Q: What does rev-vdW-DF2 give for the band of the umbrella of CH3 bonded to C (mixed with the wag of CH2 bonded to C and N; one mode per cell) at the reacting site after the step O-H* + (O)2Hf(NEtMe)2* → (O)3Hf(NEtMe)* + HNEtMe (earlier: Hf(NEtMe)4 binds at O-H and loses NEtMe as HNEtMe, then the grafted group loses NEtMe as HNEtMe to another O-H) on amorphous SiO2 with 4.1 OH per nm² (1.5 nm² cell) (remark: not checked against measurements; one small patch, and a learned potential made the glass; the product may have lower forms)?
A: The absolute IR intensity A per cell (E-field perpendicular to the surface) is 3.8 km/mol.